Simulation summary

formula; symmetry; method; result
Mg5Y; Cmmm; r²SCAN; "a 4.546 Å; b lattice parameter 13.40 Å; c-axis lattice parameter 4.794 Å; ρ 2.394 g/cc; average nearest-neighbor distance 3.141 Å; mean interatomic distance between magnesium and its 12 nearest neighbouring atoms 3.250 Å"
tetragonal Bi2CoY; P4/nmm, tetragonal; EV93; magnetization M 0.2 μ_B/atom